diffusion of the pair of substitutional Cl and a vacancy on Si sites along the (011) twin boundary in MnP-type NiSi by r2SCAN (remark: not checked against measurements) -> segregation energy from the same defect in bulk NiSi (negative if bound) -0.42 eV
added Pd atom in a-Mo2C, initial guess: largest voids, structure relaxed, mean across sites by RPBE on r2SCAN geometries (remark: not checked against measurements; a learned potential made the glass) -> solution energy (against bulk Pd) 1.47 eV
GaN(0001) after 5.7 HF per nm² adsorb on a surface having three Ga–OH and one Ga–H2O per four top-layer Ga atoms, cell area 1.05 nm² by r2SCAN+rVV10 (remark: a rebuilt layer, which a real surface needn't reach; from a provisional projection; the polar slab has an unscreened field; the starting surface has a lower form) -> mean ICOHP of the intact back bonds to N before the modification (lifted surface Ga bonded to 2 F of the added atoms) -5.64 eV, mean ICOHP of the intact back bonds to N after the modification (lifted surface Ga bonded to 2 F of the added atoms) -4.18 eV
aqueous cleavage of the Si-C bond of Si(OH)F2-CH2SiH3 (a cluster model of SiC or SiCO) by two HF molecules, 3 additional explicit water molecules, 1 M preassociated etchant, associative pathway by ωB97M-V/C-PCM//B3LYP-D4 (remark: this method missed its lab check) -> Gibbs energy of the product complex relative to the separated reactants (25 °C) -79.1 kJ/mol
the reaction NH3* → NH2* + H* on Mo(321) precovered with 14.4 NH per nm², 1.11 nm² cell by optB88-vdW//rev-vdW-DF2 (remark: the same calculation in rev-vdW-DF2 missed its lab check on clean surfaces' barriers; the search may have missed a lower arrangement of the layer; any barrier to entering the layer is left out) -> energy of the transition state relative to the gas-phase reactant -0.21 eV
gas-phase reaction RuCp2 + Si(OCH3)(OSiH3)3 → Ru(CH3O)Cp + Si(OSiH3)3(cyclo[CHCHCHCHCH]), second reactant: a molecular model of a methoxy group; surface modeled: silica by ωB97M-V//ωB97X-D3(BJ) (remark: not checked against measurements) -> reaction enthalpy at 298 K 343.7 kJ/mol, Gibbs energy of reaction at 100 °C and 1 bar 330.8 kJ/mol, Gibbs energy of reaction at 200 °C and 1 bar 327.2 kJ/mol, Gibbs energy of reaction at 300 °C and 1 bar 323.6 kJ/mol, Gibbs energy of reaction at 400 °C and 1 bar 320.0 kJ/mol
dissociation of adsorbed AlHCl into AlH* and Cl* on Al-terminated ZrAl3(110) (D0₂₃ structure) by rev-vdW-DF2 (remark: this method puts whole depositions too far uphill) -> reaction energy (each species adsorbed separately) -0.02 eV
reactant complex of the gas-phase protolysis Al(CH3CH(CH3)O)(CH3)2 + CH3CH2OH → Al(CH3CH(CH3)O)(CH3CH2O)(CH3) + CH4, spin singlet by ωB97X-D3(BJ) -> Al-C distance (bond that the reaction breaks) 1.97 Å, Al-C Mayer bond order (bond that the reaction breaks) 1.06, H-O distance (bond that the reaction breaks) 0.97 Å, H-O Mayer bond order (bond that the reaction breaks) 0.90, Al-O distance (bond that the reaction forms) 1.98 Å, Al-O Mayer bond order (bond that the reaction forms) 0.47
atomic H adsorbed on Ru/Si-terminated CsCl-type RuSi(110) precovered with 6.2 CO per nm², A = 0.97 nm² by rev-vdW-DF2 -> shortest bond from adsorbate H to surface Ru 1.64 Å
quartz (silica) (space group P3221), tin–lithium complex (Sn_Si–Li_i), charge 0, spin 1/2, about C1 symmetry, nucleus: Si with 4 O at 1.59 to 1.62 Å, 3.22 Å from the atom with the most spin by DD-PBE0 on HSE06 geometries (remark: the isotropic part lacks core polarization) -> isotropic ²⁹Si hyperfine coupling a -3.83 MHz, axial ²⁹Si hyperfine coupling b (A∥ = a + 2b) -1.28 MHz
Si interstitial near the SiO2/Si3N4 interface, 2.4 Å into the amorphous Si3N4 from interface 1, bonded to 2 N + 1 O + 1 Si at charge +2, bonded to 2 N + 1 Si at charge -2, Fermi level at the VBM of amorphous Si3N4, against Si by r2SCAN (remark: one site in one model; includes a wider rearrangement of the stack; not checked against measurements) -> formation energy (charge +1) 0.69 eV
ZB indium phosphide, nitrogen–vacancy complex (N_P–Vac_P), defect charge +1, C1 point symmetry by r2SCAN (remark: the structure may be metastable in r2SCAN) -> bond length N-In (the shortest at the defect, 64-site cell, one k-point) 2.163 Å, net spin moment 0 μB
fluorinated bixbyite In2O3(111), F areal density 3.4 × 10¹⁴ cm⁻², reaction In(OCH3)* + F* + CH3OH(g) → In(OCH3)2* + HF(g) at a top In atom (originally bonded to 3 O and 3 F), cell area 1.78 nm² by rev-vdW-DF2//r2SCAN+rVV10 (remark: not checked against measurements) -> reaction energy of the ligand's uptake 0.08 eV
orthorhombic Hf0.5Zr0.5O2(100) on amorphous SiO2, O atom (bonded to 1 Si at 1.62 Å and 1 Hf at 2.11 Å with an angle of 100°; 4.8 Å from the defect's centre; 0.8 Å into the amorphous SiO2 from the interface) at an O vacancy with 2 La in place of Hf and Zr beside it (charge -2; 0.8 Å into the orthorhombic Hf0.5Zr0.5O2 from the interface) in a stack by r2SCAN ΔSCF on HSE06 geometries (remark: atoms' shifts narrowly missed their lab check; one small model of the interface; the alloy is an ordered stand-in) -> core-level O 1s binding-energy shift (relative to the same atom without the defect) -0.01 eV
hydroxylated monoclinic ZrO2(001) slab carrying 7.5 bridging OH groups per square nanometer, band of the antisymmetric deformation of CH3 bonded to Si (6 modes per cell) at the reacting site after the step O-H* + SiMe3(NMe2) → O-SiMe3* + HNMe2, simulation cell of 1.1 nm² by r2SCAN+rVV10 (remark: such values missed their lab check in r2SCAN+rVV10; the product may have lower forms) -> harmonic wavenumber of the band's lowest mode 1432 cm-1, harmonic wavenumber of the band's highest mode 1464 cm-1, harmonic wavenumber (as seen by a field normal to the surface) 1459 cm-1, harmonic wavenumber (as seen by a field parallel to the surface) 1450 cm-1
B on Ru's site in amorphous Ru37Ta37N26, mean over sites by r2SCAN (remark: not checked against measurements; a learned potential made the glass; only 2 sites gave a value) -> substitution energy (against bulk B and bulk Ru) 0.66 eV
β-gallium oxide (space group C2/m), zirconium–vacancy complex (Zr_Ga–Vac_Ga), 4-fold O-coordinated Ga site (mean distance 1.84 Å) and 4-fold O-coordinated Ga site (mean distance 1.84 Å), total magnetic moment 1 μB for q = -1 and 0 μB for q = -2, metastable configuration for q = -1 by r2SCAN (remark: it has rearranged away from the named sites; one charge is never the lowest (negative U); the host also self-traps holes; from an extrapolated curve; such barriers missed their lab check, and real ones can be far lower) -> classical capture barrier from the configuration-coordinate curves (hole capture at charge -2) 0.01 eV, Marcus capture barrier (hole capture at charge -2) 0.01 eV
TiB2 (space group P6/mmm), Pt on Ti's site, rich limits set by the pure elements or spontaneous vacancies, ignoring other compounds by optB86b-vdW on r2SCAN geometries (remark: not checked against measurements; may not be converged with the cell's size) -> solution energy (Ti-rich, Pt from bulk Pt) 5.88 eV, solution energy (B-rich, Pt from bulk Pt) 2.59 eV
Sn-doped orthorhombic Pbcn Hf0.5Zr0.5O2 with 6.25% of cation sites doped, in-plane lattice fixed to the polar phase's (001) plane at 0% biaxial strain, most stable orientation of this phase, one Hf15Zr15Sn2O64 special quasirandom structure by PBEsol (remark: not checked against measurements) -> energy relative to the polar Pca21 film 77.6 meV per formula unit
Ir(111) (clean), band of the antisymmetric Si-C stretch of CH3 bonded to Si (mixed with the rock of CH3 bonded to Si; 2 modes per cell) at the reacting site before the step Cl* + SiMe3* → SiMe3Cl (earlier: SiMe3Cl dissociates at its bond to Cl), simulation cell of 1.0 nm² by PBEsol (remark: not checked against measurements) -> infrared intensity (per cell, field normal to the surface) 0.0 km/mol
gaseous CoCl2(NMe3), name: dichloro(trimethylamine)cobalt by binary-encounter-Bethe (BEB) theory on Hartree-Fock orbitals with an ωB97M-V threshold (remark: not checked against measurements) -> electron-impact ionization rate coefficient (Maxwellian electrons, kT = 2 eV) 3.1e-16 m³/s, electron-impact ionization rate coefficient (Maxwellian electrons, kT = 3 eV) 2.9e-15 m³/s
non-crystalline WO3, reaction W-O + HCl → W-Cl + H-O of one molecule with one W-O bond, at one 1.7 Å bond picked for a low transition state, with the attacked W bonded to 5 O, and the leaving O to 1 W by r2SCAN+rVV10 (remark: this method missed its lab check on reaction energies; a learned potential made the glass; other bonds change too; its cells are open ones, with large voids; the search is unsure in glasses with a metal; the attacked bond doesn't fully break) -> reaction energy (from the free gas and the empty glass, negative if favourable) -1.09 eV
inward diffusive transport of fluorine at the stepped (211)-oriented Rh surface, fluorine at 1.4 atoms per nm², moving from its lowest energy minimum at depths up to 2.15 Å to its lowest at depths of 2.15 to 4.3 Å by RPBE on rescaled rev-vdW-DF2 geometries (remark: not checked against measurements; a host atom moved far off its site; the saddle leads to a state with a displaced host atom; not the effective barrier, as the route passes a lower minimum that would trap the atom) -> energy of the saddle point relative to the starting site (without zero-point energy) 1.36 eV
amorphous In-Ga-Zn oxide (In:Ga:Zn = 2:1:1), Zn atom (bonded to 4 O at 1.87 to 2.32 Å), defect-free, quenched sample 8 by HSE06 on r2SCAN geometries (remark: such values missed their lab check; a learned potential made the glass; the sign means little, as η is near 1) -> quadrupole coupling C_Q of ⁶⁷Zn 37.2 MHz